Simulation summary

- C3H6O (space group P2_1/c): HSE06+D3(BJ) (remark: doubtful: it includes the strain energy of another functional's geometry) energy of formation -0.3 eV per atom
- scandium titanium tin nitride (Sc3TiSn2N2) (space group P3m1): vdW-DF3-opt2 energy of formation -1.4 eV per atom